Crystal, Space group, Method, Hole effective mass (harmonic mean over directions) [m0]
Ge₂As₂Te₅, "P-3m1, No. 164", r2SCAN+rVV10, 0.124